Calculated properties

According to DFT (PBEsol), LaPtSn2Si in I4mm has a B_0 of 95 GPa.
At the DFT (PBEsol) level, zinc aluminum bismuth sulfide (ZnAlBiS) in R3m shows a B_0 of 50 GPa.
According to hybrid DFT (HSE06), TaMoCuPt intermetallic in Pmmm has an average DOS within approximately ±0.2 eV of the Fermi level of 0.608 states/eV per atom and an average Fermi velocity of 5.171 10⁵ m/s.
At the DFT (r2SCAN) level, In2MgSe2Te2 in C2 shows a Se–neighbour distance averaged over the 3 closest atoms of 2.619 angstrom.
According to BLYP, KTaF6 in P42/mcm has a calculated energy band gap of 6.53 eV.
According to DFT (r2SCAN), strontium scandium silver oxide (Sr2ScAgO4) in P4/mmm has a V/N of 16.9 A^3/atom.
At the MACE-MPA-0 (machine-learned potential) level, InGaS2Se in Cm (+2.25% biaxial strain in the (001) plane, other dimensions held) (remark: without LO-TO splitting) shows a top zone-centre optical mode of 304 cm-1.
According to DD-r2SCANH, Mg2CdZnS4 in Cm has a calculated energy band gap of 4.22 eV.
At the hybrid DFT (HSE06) level, ordered Mg0.5Zn0.5Se in I-42d shows a calculated direct band gap of 3.028 eV.
According to DFT (r2SCAN), calcium indium germanide (CaInGe) in C2/m has a ρ(300 K) of 58.1 μΩ-cm.
According to GFN1-xTB (tight binding), Al5PAs3Sb in Imm2 (remark: without LO-TO splitting) has a top zone-centre optical mode of 415 cm-1.
At the MACE-MPA-0 (machine-learned potential) level, CdZnRbBO3Cl2 in R3 shows an enthalpy of formation of -1.91 eV/atom.
According to hybrid DFT (HSE06), Nb2TiMo4 intermetallic in R3m has a calculated energy band gap of 0.00 eV.
At the hybrid DFT (HSE06) level, barium lead oxide (BaPb2O3) in Immm shows an enthalpy of formation of -1.38 eV/atom.
At the DFT (r2SCAN) level, lanthanum cobalt iridium germanide (La4Co3IrGe4) in I-42m shows a V/N of 21.2 A^3/atom.
At the HISS+SOC level, barium zirconium vanadium oxide (BaZrV2O8) in P-3m1 shows a V/N of 16.5 A^3/atom.